Simulation summary

According to HSE06, monoclinic LiAlGeSi6As2 (No. 11) has a lattice thermal conductivity along the a axis at 300 K from the Boltzmann transport equation with HSE06 of 14.17 W/m-K, a lattice thermal conductivity κ_b at 300 K from HSE06 BTE calculations of 18.29 W/m-K, a HSE06 κ_ph(300 K) along the crystallographic c axis from the Peierls–Boltzmann equation of 2.45 W/m-K, a phonon mean free path at 50% cumulative lattice thermal conductivity at 300 K (BTE, HSE06) of 75.2 nm, a HSE06-BTE average κ_lat at 300 K with no isotope scattering of 12.04 W/m-K and a fraction of the scattering of heat-carrying phonons arising from four-phonon (4ph) processes in an HSE06 Boltzmann transport calculation at 300 K of 9.0 %.